Simulation summary

A nanosheet of SnPtS2Se2 (ε_biax = +0.8% in plane) was studied in PW91, where its theoretical smallest direct gap equals 1.331 eV.
orthorhombic FePtNi6 [Cmcm] was studied in PBEsol, where its volume per atom equals 11.2 Å³/atom.
A nanosheet of CoCl2 (uniaxially strained by +1% along a shortest lattice vector) was studied in LDA (VWN)+U, where its highest spin magnetic moment among all atomic sites equals 2.663 μ_B.
Li2Pt [P6/mmm] was studied in PBE, where its formation energy from the elements equals -0.54 eV/atom.